Simulation summary

compound; symmetry; method; remark; result
NaTa₀.₂₅Sb₀.₇₅O₃/PbTiO₃ heterostructure, strained to SrTiO₃ (001); -; a dielectric-dependent hybrid + SOC; this method failed a lab check: barrier for electrons; barrier height for electrons going from NaTa₀.₂₅Sb₀.₇₅O₃ to PbTiO₃ -0.0343 eV
P63/m Ti3Se4(10-10) on Fm-3m SrF2(111); -; r²SCAN+rVV10; this method failed a lab check: work of separation; ideal work of separation (W_sep) 0.655 J m-2
BAs(111)B [F-43m] covered by Pd₃Sn(111) [Pm-3m], fit 2; -; r²SCAN+rVV10; -; "shortest interatomic distance across the interface 1.93 Å; interface dipole -0.410 eV"
Ta(110) [Im-3m] covered by Cu(111) [Fm-3m]; -; r²SCAN+rVV10; -; "ideal work of separation (W_sep) 4.13 J m-2; shortest interatomic distance across the interface 2.50 Å; contact potential across the interface -0.0640 eV"
Ta2FeCoSb2; P-4m2; r2SCAN meta-GGA; the magnetic order is undecided; magnetic moment per atom 0.1 μB per atom
Fm-3m NaCl(100) on I-4 ZnAl2Te4(001), fit 3; -; r²SCAN+rVV10; -; "ideal work of separation (W_sep) 0.314 J m-2; shortest interatomic distance across the interface 2.24 Å; interface dipole -2.29 eV"
MnSb(10-10) [P6₃/mmc] on a SrS(100) [Fm-3m] substrate; -; r²SCAN+rVV10 with HSE06 band edges; this method failed a lab check: a barrier's change between two metals on one substrate; "Schottky barrier height for electrons 1.88 eV; Schottky barrier height for holes 1.53 eV"
Fm-3m Yb(111) on P-6m2 GaSe(0001); -; r²SCAN+rVV10; this method failed a lab check: work of separation; ideal work of separation (W_sep) 1.14 J m-2
GaN(10-10) [P6₃mc]/MgCN₂(01-12) [R-3m] heterojunction, fit 2; -; r²SCAN+rVV10 with HSE06 band edges; -; "barrier height for holes going from GaN to MgCN₂ 0.390 eV; barrier height for electrons going from MgCN₂ to GaN -1.44 eV"
Mo(110) [Im-3m] on a MgCN₂(01-12) [R-3m] substrate; -; r²SCAN+rVV10 with HSE06 band edges; this method failed a lab check: a barrier's change between two metals on one substrate; "Schottky barrier height for electrons 1.86 eV; Schottky barrier height for holes 3.17 eV"
Ru(0001) [P6₃/mmc] on a BaWO₄(101) [I4₁/a] substrate; -; r²SCAN+rVV10 with HSE06 band edges; this method failed a lab check: a barrier's change between two metals on one substrate; "Schottky barrier height for electrons 1.57 eV; Schottky barrier height for holes 4.65 eV"
CdCl₂(0001) [R-3m]/SnO₂(100) [P4₂/mnm] heterojunction; -; r²SCAN+rVV10 with HSE06 band edges; -; "barrier height for holes going from CdCl₂ to SnO₂ 0.178 eV; barrier height for electrons going from SnO₂ to CdCl₂ 2.19 eV"
In₂O₃(110) [Ia-3] covered by Al(110) [Fm-3m], fit 2; -; r²SCAN+rVV10; this method failed a lab check: work of separation; ideal work of separation (W_sep) 2.34 J m-2
Pm-3m CsBr(110) on R-3m CsICl2(01-12); -; r²SCAN+rVV10; -; "ideal work of separation (W_sep) 0.227 J m-2; shortest interatomic distance across the interface 3.24 Å; interface dipole -0.452 eV"
Ru(10-11) [P6₃/mmc] on a C(100) [Fd-3m] substrate; -; r²SCAN+rVV10 with HSE06 band edges; this method failed a lab check: a barrier's change between two metals on one substrate; "Schottky barrier height for electrons 4.37 eV; Schottky barrier height for holes 0.935 eV"
Ge₂ON₂(110) [Cmc2₁]/C(110) [Fd-3m] heterojunction; -; r²SCAN+rVV10 with HSE06 band edges; -; "barrier height for holes going from Ge₂ON₂ to C -1.53 eV; barrier height for electrons going from C to Ge₂ON₂ -2.37 eV"
1L PbI₂/Pd(111); -; r²SCAN+rVV10 with HSE06 band edges; "the sheet didn't stay whole; this method failed a lab check: a barrier's change between two contacts, against spectra"; Schottky barrier height for holes 1.80 eV
amorphous Ti2Y2O7 on 4H-SiC; -; dielectric-dependent PBE0; a learned potential made the glass; theoretical band gap of the dielectric 5.22 eV
CdCl₂(0001) [R-3m] covered by TaB₂(0001) [P6/mmm], fit 2; -; r²SCAN+rVV10; this method failed a lab check: work of separation; ideal work of separation (W_sep) 0.278 J m-2
Fm-3m CaF2(111) on P-3m1 Er2O2Se(0001); -; r²SCAN+rVV10 with HSE06 band edges; 4f levels left out; "barrier height for holes going from CaF₂ to Er₂O₂Se -5.14 eV; barrier height for electrons going from Er₂O₂Se to CaF₂ 1.38 eV"
BN(110) [F-43m] covered by Y₄C₅(010) [Pbam]; -; r²SCAN+rVV10; -; "shortest interatomic distance across the interface 1.62 Å; interface dipole -2.29 eV"
P42/mnm FeF2(110) on P42/mnm MnF2(110); -; r²SCAN+rVV10 with HSE06 band edges; -; "barrier height for holes going from FeF₂ to MnF₂ 1.38 eV; barrier height for electrons going from MnF₂ to FeF₂ 0.272 eV"
Si₀.₅Ge₀.₃₇₅Sn₀.₁₂₅/SiGe (Ge content 6.25%) heterostructure, strained to Si (001); -; HSE06 + SOC; -; "barrier height for electrons going from Si₀.₅Ge₀.₃₇₅Sn₀.₁₂₅ to Si₀.₉₃₇₅Ge₀.₀₆₂₅ -0.0859 eV; barrier height for holes going from Si₀.₅Ge₀.₃₇₅Sn₀.₁₂₅ to Si₀.₉₃₇₅Ge₀.₀₆₂₅ 0.706 eV; theoretical band gap E_g of Si₀.₅Ge₀.₃₇₅Sn₀.₁₂₅ 0.452 eV; theoretical band gap E_g of Si₀.₉₃₇₅Ge₀.₀₆₂₅ 1.07 eV"
CoAl(110) [Pm-3m] on a GaN(11-20) [P6₃mc] substrate; -; r²SCAN+rVV10 with HSE06 band edges; this method failed a lab check: a barrier's change between two metals on one substrate; "Schottky barrier height for electrons 0.976 eV; Schottky barrier height for holes 2.22 eV"